Rh$_\text{i}$ in diamond cubic Si (Fd$\bar{3}$m) (charge 0, spin 1/2, about C2v symmetry) was studied in DD-PBE0 on HSE06 geometries (remark: sensitive to the k-mesh), where its summed spin population Σρ(Rh) equals 0.38 electrons and its summed spin population Σρ(Si) equals 0.63 electrons.